{"formula": "amorphous In-Ga-Zn oxide (In:Ga:Zn = 5:1:6)", "case": "O atom (bonded to 2 In, 1 Ga and 1 Zn; 2.49 Å from the defect) at an O vacancy (charge +2; the missing O was bonded to 1 In, 1 Ga and 2 Zn; nearest metals Zn at 2.0 Å, Ga at 2.1 Å, In at 2.3 Å, Zn at 2.8 Å and Zn at 3.0 Å)", "xc": "DFT (r2SCAN)", "remark": "such values missed their lab check; a learned potential made the glass", "quadrupole coupling C_Q of ¹⁷O [MHz]": -2.93, "field-gradient asymmetry η": 0.81}